Simulation summary

ωB97X-D3(BJ) run on the reactant complex of the gas-phase ligand exchange HfH3(CH3O) + BH3 → HfH4 + BH2OCH3, singlet finished: B-O distance (bond that the reaction forms) = 3.65 Å, B-O Mayer bond order (bond that the reaction forms) = 0.00
PBEsol + non-self-consistent spin-orbit coupling on rescaled r²SCAN geometries run on osmium monosilicide (space group Pm-3m), isolated [111] nanowire with a diameter of 0.94 nm, made, 28 atoms per repeat, as Os14Si14, 300 K, current along the wire (remark: not checked against measurements) finished: ballistic conductance (Fermi level shifted by -0.2 eV) = 6.96 G₀, ballistic conductance (Fermi level shifted by -0.1 eV) = 7.25 G₀, ballistic conductance (Fermi level shifted by +0.1 eV) = 4.67 G₀, ballistic conductance (Fermi level shifted by +0.2 eV) = 3.72 G₀
HSE06-D3(BJ)//r²SCAN+rVV10 with a CCSD(T) cluster correction run on SiO2(101) (α-cristobalite, 4.9 Cl/nm²), etch step (*O)3SiCl + HF(g) → (*O)2SiClF + *OH (HF breaking the Si-O back bond), 1.63 nm² cell (remark: not checked against measurements) finished: adsorption energy before reaction (negative if bound) = -0.19 eV, reaction energy (from the separated reactants to the product) = 0.66 eV
HSE06 on r²SCAN geometries run on non-crystalline Ga-Zn oxide of metal composition Ga:Zn = 1:1, O atom (bonded to 1 Ga and 3 Zn at 1.85 to 2.38 Å), defect-free, quenched sample 8 (remark: such values missed their lab check; a learned potential made the glass; the sign means little, as η is near 1) finished: quadrupole coupling C_Q of ¹⁷O = 2.36 MHz